Calculated properties

When ThIrSi in P63/mmc is calculated with r²SCAN, the ρ is 12.02 g cm⁻³, the formation energy ΔE_cp relative to the most competing phases is 25 meV per atom, the cohesive energy per atom is 6.99 eV atom⁻¹ and the density of states at the Fermi energy is 0.88 per eV per atom.